First-principles data

According to HSE06 on r²SCAN geometries, an In atom (bonded to 5 O; 2.78 Å from the defect) at interstitial H (charge -1; as a hydroxyl; nearest metals Zn at 2.3 Å, In at 2.6 Å, In at 2.7 Å, In at 2.8 Å and Ga at 2.9 Å) in amorphous InGaZnO4 with a low mass density of 4.75 g cm⁻³ (remark: such values missed their lab check, which had only other elements; a learned potential made the glass; metals trap two of the electrons, and in HSE06 such forms are almost never as stable as charge +1; includes a lasting rearrangement of the glass; the sign means little, as η is near 1) has a quadrupole coupling C_Q of ¹¹⁵In of -87 MHz. According to HISS, a Se vacancy near the interface of amorphous HfO2 on monolayer WSe2 (1.6 Å deep in single-layer WSe2 (interface 2), W-coordinated site, CN = 3) (remark: one site in one model; shallow levels aren't counted) has a stable charge with the Fermi level at the VBM of monolayer WSe2 of 0.00 e and a stable charge with the Fermi level at the CBM of monolayer WSe2 of -2 e. At the r²SCAN ΔSCF on r²SCAN+rVV10 geometries level, an N atom (in C10H24MoN3; bonded to C and Mo; accepting an H bond from O; one of 2 alike) of the adsorbed product of the step O-H* + Mo(NtBu)2(NMe2)2 → O-Mo(NtBu)2(NMe2)* + HNMe2 on SiO2(101) (α-cristobalite, single SiOH: 4.9 nm⁻²) (0.61 nm⁻² coverage) (remark: its lab check passed, but had no case like this; the product may have lower forms) shows a core-level N 1s binding energy (from the vacuum level of the adsorbate-free surface, calibrated to one measured line) of 402.78 eV. According to harmonic transition-state theory on r²SCAN+rVV10//rev-vdW-DF2, formation of cyclo[C(CC)CHCH(O)CHCH]* and H* from cyclo[C(CCH)CHCH(O)CHCH]* on the Ru(10-11) facet (remark: the same calculation in rev-vdW-DF2 missed its lab check on barriers) has a log10 of the forward rate constant in s⁻¹ (200 °C) of 6.7, a log10 of the forward rate constant in s⁻¹ (300 °C) of 7.8, a log10 of the forward rate constant in s⁻¹ (400 °C) of 8.6 and a log10 of the backward rate constant in s⁻¹ (300 °C, per site at unit coverages) of 5.4. According to hybrid DFT (HSE06), the vacancy-C pair (VSi–CSi) in Si (silicon) (net spin moment: 1 μB for charge +1, 0 μB for charge 0) (remark: the spin is unsure; may be a broken-symmetry spin state) has a mass-weighted displacement ΔQ between the charge states (+1/0) of 3.82 amu^½ Å and a largest displacement of an atom between the charge states (+1/0) of 0.38 Å. At the scalar-relativistic r²SCAN level, a free pair of neutral sulfur and rhenium atoms (lab energies for S on stationary Re, classical scattering off the repulsive wall of the lowest electronic state found) (remark: not checked against measurements) shows a nuclear stopping cross section (at 117 eV) of 118 eV Å², a nuclear stopping cross section (at 352 eV) of 222 eV Å², a nuclear stopping cross section (at 1172 eV) of 395 eV Å² and a nuclear stopping cross section (at 3517 eV) of 608 eV Å². At the harmonic transition-state theory on rev-vdW-DF2 level, SiI_ads → I_ads + Si_ads on the (321) surface of molybdenum (remark: this method missed its lab check on barriers; the saddle is mainly another motion than the bond's breaking) shows a log10 of the forward rate constant in s⁻¹ (200 °C) of 11.2, a log10 of the forward rate constant in s⁻¹ (300 °C) of 11.4, a log10 of the forward rate constant in s⁻¹ (400 °C) of 11.5 and a log10 of the backward rate constant in s⁻¹ (300 °C, per site at unit coverages) of -8.4. At the transition-state theory on rev-vdW-DF2//r²SCAN+rVV10 level, HfCl4 adsorbed on a full inhibitor layer of iodoethane (bound by EtI → C2H5* + I*; 1.7 per nm²), less one molecule per cell, on a-HfO2 with an OH site density of 6.7 sites/nm² (1.19 nm² periodic slab model) (remark: not checked against measurements; one patch of a glass that a learned potential made; with estimated vibrations) shows a Arrhenius activation energy of molecular desorption (250 °C) of 2.06 eV, a log10 of the rate constant of molecular desorption in s⁻¹ (150 °C) of -6.4, a log10 of the rate constant of molecular desorption in s⁻¹ (250 °C) of -1.7 and a log10 of the rate constant of molecular desorption in s⁻¹ (350 °C) of 1.5.